First-principles data

[PET-OMAD-S (machine-learned potential)] chalcopyrite-type NaPN2, +3% biaxial strain in the (001) plane: strain energy Es = 12.16 meV/atom, mean in-plane normal stress in the tension-positive convention = 6.110 GPa
[PET-MAD-S 1.6 (machine-learned potential)] antiperovskite Na3OCl, +0.5% biaxial strain in the (001) plane: strain energy Es = 0.229 meV/atom, mean in-plane normal stress in the tension-positive convention = 0.417 GPa
[PBEsol] sodium hexafluorophosphate (NaPF6) in Fm-3m, +1.5% biaxial strain in the (001) plane: strain energy Es = 0.448 meV/atom, mean in-plane normal stress in the tension-positive convention = 0.797 GPa
[revPBE+D3(BJ)] hexagonal close-packed elemental lithium, +1.5% uniaxial strain along [0001] (remark: doubtful: the k-mesh, or the interpolation on it, may be too coarse): strain energy Es = 0.200 meV/atom, uniaxial tensile stress (negative in compression) = 0.705 GPa
[PET-OMAD-S (machine-learned potential)] C15 HfW2 in Fd-3m, +0.5% uniaxial strain along [111]: strain energy Es = 0.326 meV/atom, uniaxial tensile stress (negative in compression) = 1.170 GPa
[PET-OMAD-S (machine-learned potential)] zinc-blende aluminium arsenide in F-43m, +1.6% uniaxial strain along [001]: strain energy Es = 1.246 meV/atom, uniaxial tensile stress (negative in compression) = 1.098 GPa
[PBEsol] ordered In0.5Ga0.5N in R3m, +1% uniaxial strain along [0001], other dimensions held: strain energy Es = 1.023 meV/atom, uniaxial tensile stress (negative in compression) = 3.112 GPa
[PBEsol] B1 strontium monosulfide, +3.6% uniaxial strain along [111]: strain energy Es = 7.264 meV/atom, uniaxial tensile stress (negative in compression) = 2.554 GPa
[LDA] alpha-anhydrous beryllium sulfate, -1% biaxial strain in the (001) plane: strain energy Es = 0.640 meV/atom, mean in-plane normal stress in the tension-positive convention = -0.446 GPa
[r²SCAN] K2Te in Fm-3m, +2% uniaxial strain along [001]: strain energy Es = 1.022 meV/atom, uniaxial tensile stress (negative in compression) = 0.379 GPa
[CHGNet 0.3.0 (machine-learned potential)] ordered Mg0.5Zn0.5O in P-4m2, +2% biaxial strain in the (100) plane: strain energy Es = 5.548 meV/atom, mean in-plane normal stress in the tension-positive convention = 3.523 GPa
[optB88-vdW] GaBP2 in P-4m2, -1% biaxial strain in the (001) plane: strain energy Es = 2.208 meV/atom, mean in-plane normal stress in the tension-positive convention = -2.216 GPa
[PET-OMAD-S (machine-learned potential)] ScAuGe in P6_3mc, -1% biaxial strain in the (0001) plane: strain energy Es = 3.269 meV/atom, mean in-plane normal stress in the tension-positive convention = -2.925 GPa
[PET-OMat-S (machine-learned potential)] GaAl2P3 in I-4m2, +1.6% uniaxial strain along [001]: strain energy Es = 1.474 meV/atom, uniaxial tensile stress (negative in compression) = 1.446 GPa
[LDA] ferroelectric sodium nitrite, -1% biaxial strain in the (010) plane: strain energy Es = 0.514 meV/atom, mean in-plane normal stress in the tension-positive convention = -0.709 GPa
[PET-MAD-S 1.6 (machine-learned potential)] CsCl-type ZrRu, -3% biaxial strain in the (001) plane: strain energy Es = 31.71 meV/atom, mean in-plane normal stress in the tension-positive convention = -10.45 GPa